DFT results

Formula; Symmetry; Case; Functional; Distance between Cr and its 3 nearest Si neighbours [angstrom]; Stretching force constant between chromium and each of its 3 nearest silicon atoms [eV/Å²]; Distance between Cr and its 3 nearest C neighbours [angstrom]; Stretching force constant between chromium and each of its 3 nearest carbon atoms [eV/Å²]; Interatomic distance r between Cr and its 4th–6th closest C atoms [angstrom]; Cr–C stretching force constant for the 4th to 6th nearest C atoms [eV/Å²]
4H-SiC; P63mc; interstitial Cr, 4H polytype, charge +1, 1 unpaired electron; r2SCAN; 2.13; 14.4; 2.14; 9.0; 2.27; 4.1